{"formula": "rutile vanadium(IV) oxide", "sg": "P42/mnm, tetragonal", "case": "ε_biax = +1% in the (001) plane", "xc": "r2SCAN meta-GGA", "remark": "doubtful", "out-of-plane strain normal to (001) [%]": -0.819}
{"formula": "rhombohedral B3Al2P5", "sg": "R3m, rhombohedral", "xc": "r2SCAN+rVV10", "remark": "doubtful: it includes the strain energy of another functional's geometry", "formation energy from the elements [eV per atom]": -0.30}
{"formula": "orthorhombic MgW", "sg": "Cmmm, orthorhombic", "case": "ε_biax = -3% in the (010) plane", "xc": "DFT (PBEsol)", "a [Å]": 3.254, "lattice parameter b [Å]": 4.303, "length of lattice vector c [Å]": 4.557, "ρ_calc [g/cc]": 10.83, "average nearest-neighbor distance [Å]": 2.698, "distance from magnesium to the closest atom in its first coordination shell [Å]": 2.698}
{"formula": "tetragonal PdPb2", "sg": "I4/mcm, tetragonal", "case": "ε_biax = +1.5% in the (001) plane", "xc": "r2SCAN meta-GGA", "a [Å]": 7.042, "length of lattice vector c [Å]": 5.827, "ρ_calc [g/cc]": 11.97, "average nearest-neighbor distance [Å]": 2.979, "distance from palladium to the closest atom in its first coordination shell [Å]": 2.913, "largest Pd–ligand distance in the first coordination shell [Å]": 3.013, "measured": "unstrained PdPb2 (CuAl2 type, I4/mcm): a = 6.849, c = 5.833 Å (X-ray diffraction)"}
{"formula": "high-temperature tetragonal niobyl phosphate", "case": "ε_biax = -2% in the (001) plane", "xc": "DFT (PBE)", "strain energy E_s [meV/atom]": 9.065, "mean biaxial stress (tension positive) [GPa]": -5.538}
{"formula": "tetragonal La-4310", "case": "ε_biax = +1.6% in the (001) plane", "xc": "DFT (PBEsol)", "remark": "doubtful", "net magnetic moment μ [μB per atom]": 0.05}
{"formula": "tetragonal PtSe", "sg": "P42/mmc, tetragonal", "xc": "r2SCAN meta-GGA", "remark": "without LO-TO splitting", "top zone-centre optical mode [1/cm]": 286}
{"formula": "In4Se3S", "case": "two-dimensional crystal, +0.8% equibiaxial in-plane strain", "xc": "SCAN", "remark": "doubtful", "electron affinity [eV]": 4.45}